First-principles data

Q: What does r2SCAN+SOC give for a magnesium-for-platinum substitution in orthorhombic platinum silicide in Pnma (1/16 substitution) (remark: doubtful: it includes the strain energy of another functional's geometry)?
A: The substitution energy is 1.80 eV.